Ba3IrC3N3 [P63/m, #176] | Boltzmann equation in r2SCAN | relative coherence contribution to the lattice thermal conductivity at 300 K (r2SCAN) 8.21 % | r2SCAN Boltzmann-transport lattice thermal conductivity anisotropy (highest/lowest direction) at 300 K 1.85 | lowest directional κL at 300 K (r2SCAN, phonon BTE) 1.54 W m-1 K-1 | mean relative phonon linewidth at 300 K (r2SCAN) 3.6 % | directionally averaged lattice thermal conductivity κL at 300 K from the r2SCAN phonon BTE 1.98 W m-1 K-1
BaCu2SnSe4 (CBTSe) [Ama2, #40] | Boltzmann equation in r2SCAN | relative coherence contribution to the lattice thermal conductivity at 300 K (r2SCAN) 13.14 % | r2SCAN Boltzmann-transport lattice thermal conductivity anisotropy (highest/lowest direction) at 300 K 1.41 | lowest directional κL at 300 K (r2SCAN, phonon BTE) 0.96 W m-1 K-1 | mean relative phonon linewidth at 300 K (r2SCAN) 4.9 % | directionally averaged lattice thermal conductivity κL at 300 K from the r2SCAN phonon BTE 1.17 W m-1 K-1
Ca2OSe [Pmmn, #59] | Boltzmann equation in r2SCAN | relative coherence contribution to the lattice thermal conductivity at 300 K (r2SCAN) 3.57 % | r2SCAN Boltzmann-transport lattice thermal conductivity anisotropy (highest/lowest direction) at 300 K 2.01 | lowest directional κL at 300 K (r2SCAN, phonon BTE) 4.10 W m-1 K-1 | mean relative phonon linewidth at 300 K (r2SCAN) 1.5 % | directionally averaged lattice thermal conductivity κL at 300 K from the r2SCAN phonon BTE 5.90 W m-1 K-1
Al4Y4O11 [P1, #1] | Boltzmann equation in r2SCAN | relative coherence contribution to the lattice thermal conductivity at 300 K (r2SCAN) 7.30 % | r2SCAN Boltzmann-transport lattice thermal conductivity anisotropy (highest/lowest direction) at 300 K 1.41 | lowest directional κL at 300 K (r2SCAN, phonon BTE) 7.39 W m-1 K-1 | mean relative phonon linewidth at 300 K (r2SCAN) 1.7 % | directionally averaged lattice thermal conductivity κL at 300 K from the r2SCAN phonon BTE 9.09 W m-1 K-1
HfNa2Si2O7 [P-1, #2] | Boltzmann equation in r2SCAN | relative coherence contribution to the lattice thermal conductivity at 300 K (r2SCAN) 22.32 % | r2SCAN Boltzmann-transport lattice thermal conductivity anisotropy (highest/lowest direction) at 300 K 1.27 | lowest directional κL at 300 K (r2SCAN, phonon BTE) 1.78 W m-1 K-1 | mean relative phonon linewidth at 300 K (r2SCAN) 3.8 % | directionally averaged lattice thermal conductivity κL at 300 K from the r2SCAN phonon BTE 2.05 W m-1 K-1
SnCdCu2SeS3 [Cm, #8] | Boltzmann equation in r2SCAN | relative coherence contribution to the lattice thermal conductivity at 300 K (r2SCAN) 2.04 % | r2SCAN Boltzmann-transport lattice thermal conductivity anisotropy (highest/lowest direction) at 300 K 1.23 | lowest directional κL at 300 K (r2SCAN, phonon BTE) 4.72 W m-1 K-1 | mean relative phonon linewidth at 300 K (r2SCAN) 3.1 % | directionally averaged lattice thermal conductivity κL at 300 K from the r2SCAN phonon BTE 5.17 W m-1 K-1
SrHfB2O6 [R-3, #148] | Boltzmann equation in r2SCAN | relative coherence contribution to the lattice thermal conductivity at 300 K (r2SCAN) 4.74 % | r2SCAN Boltzmann-transport lattice thermal conductivity anisotropy (highest/lowest direction) at 300 K 1.61 | lowest directional κL at 300 K (r2SCAN, phonon BTE) 3.55 W m-1 K-1 | mean relative phonon linewidth at 300 K (r2SCAN) 2.0 % | directionally averaged lattice thermal conductivity κL at 300 K from the r2SCAN phonon BTE 5.00 W m-1 K-1
Cd2B2O5 (cadmium pyroborate) [P-1, #2] | Boltzmann equation in r2SCAN | relative coherence contribution to the lattice thermal conductivity at 300 K (r2SCAN) 16.31 % | r2SCAN Boltzmann-transport lattice thermal conductivity anisotropy (highest/lowest direction) at 300 K 1.54 | lowest directional κL at 300 K (r2SCAN, phonon BTE) 1.99 W m-1 K-1 | mean relative phonon linewidth at 300 K (r2SCAN) 4.2 % | directionally averaged lattice thermal conductivity κL at 300 K from the r2SCAN phonon BTE 2.42 W m-1 K-1
NbTbEuCaO6 [P-1, #2] | Boltzmann equation in r2SCAN | relative coherence contribution to the lattice thermal conductivity at 300 K (r2SCAN) 23.98 % | mean relative phonon linewidth at 300 K (r2SCAN) 3.7 %
Ba3CoC3N3 [P63/m, #176] | Boltzmann equation in r2SCAN | relative coherence contribution to the lattice thermal conductivity at 300 K (r2SCAN) 5.77 % | r2SCAN Boltzmann-transport lattice thermal conductivity anisotropy (highest/lowest direction) at 300 K 2.01 | lowest directional κL at 300 K (r2SCAN, phonon BTE) 2.08 W m-1 K-1 | mean relative phonon linewidth at 300 K (r2SCAN) 3.0 % | directionally averaged lattice thermal conductivity κL at 300 K from the r2SCAN phonon BTE 2.78 W m-1 K-1
ZnMg2SeS2 [Cmc21, #36] | Boltzmann equation in r2SCAN | relative coherence contribution to the lattice thermal conductivity at 300 K (r2SCAN) 1.31 % | r2SCAN Boltzmann-transport lattice thermal conductivity anisotropy (highest/lowest direction) at 300 K 1.24 | lowest directional κL at 300 K (r2SCAN, phonon BTE) 10.46 W m-1 K-1 | mean relative phonon linewidth at 300 K (r2SCAN) 1.0 % | directionally averaged lattice thermal conductivity κL at 300 K from the r2SCAN phonon BTE 11.45 W m-1 K-1
Sc2Zn2O5 [R3m, #160] | Boltzmann equation in r2SCAN | relative coherence contribution to the lattice thermal conductivity at 300 K (r2SCAN) 3.40 % | r2SCAN Boltzmann-transport lattice thermal conductivity anisotropy (highest/lowest direction) at 300 K 1.46 | lowest directional κL at 300 K (r2SCAN, phonon BTE) 8.14 W m-1 K-1 | mean relative phonon linewidth at 300 K (r2SCAN) 2.6 % | directionally averaged lattice thermal conductivity κL at 300 K from the r2SCAN phonon BTE 10.66 W m-1 K-1